DFT results

Formula; Symmetry; System; Method; Calculated bandgap [eV]
Mg7S2Se2Te3; C2/m; -; r2SCAN; 0.9
ZnIn2O4; Cmcm; -; HSE06; 2.3
YLu2F3Br6; C2/m; -0.5% strain applied along the [001] axis; CAM-B3LYP+SOC; 7.7
ZrTi2CuO; I4/mcm; -; LDA; 0.0
MgHfAs2; R-3m; -; HSE06; 0.0
AgAuSn; F-43m; -; r²SCAN+rVV10; 0.0
In2TiF6; C2/m; +1.5% shear strain between [001] and [010]; TPSSh; 2.0
LiZrRuAs; F-43m; -; r2SCAN; 0.9